{"formula": "CH3CC(O)CHC/Ru(0001) adsorption system", "xc": "rev-vdW-DF2", "adsorbate net charge from Bader charge analysis [e]": -0.94, "adsorbate-induced work function change, one adsorbate per 1.02 nm² [eV]": 0.16, "maximum harmonic vibrational wavenumber of the adsorbate [cm-1]": 3068}
{"formula": "an isolated pair of neutral Li and Tl atoms", "case": "lowest electronic state found, relative to the separate atoms", "xc": "scalar-relativistic MP2", "remark": "not checked against measurements; lacks spin-orbit coupling, which matters here", "two-body interaction energy at 2.2 Å separation [eV]": 0.004, "two-body interaction energy at 2.4 Å separation [eV]": -0.368}
{"formula": "diamond cubic Si", "sg": "Fd-3m", "case": "Ge on Si's site next to interstitial C, charge -1, spin 1/2, about Cs symmetry, nucleus: Si with 4 Si at 2.36 to 2.43 Å, 5.72 Å from the atom with the most spin", "xc": "PBEsol on HSE06 geometries", "remark": "the isotropic part lacks core polarization", "Fermi-contact hyperfine coupling a for silicon-29 [MHz]": -64.3, "b(²⁹Si) (A∥ = a + 2b) [MHz]": -3.20}
{"formula": "a shorted capacitor of polar (Pca21) Hf0.5Zr0.5O2 (001) between Ti-ended TiN(111) electrodes", "case": "8 cation planes thick, ordered alloy, rock-salt TiN strained to fit the film, abrupt single-domain model, polarization counted from cubic fluorite, polarized from bottom to top, with one O vacancy between cation planes 7 and 8 from the bottom, on a site that is fourfold in the bulk, one per 79 Å², neutral cell", "xc": "r²SCAN+rVV10", "remark": "not checked against measurements; the film became distorted at an interface", "distance from the removed atom's site to the nearest zirconium after ionic relaxation [Å]": 1.90, "distance from the removed atom's site to the nearest oxygen after ionic relaxation [Å]": 2.38, "distance from the removed atom's site to the nearest hafnium after ionic relaxation [Å]": 2.03}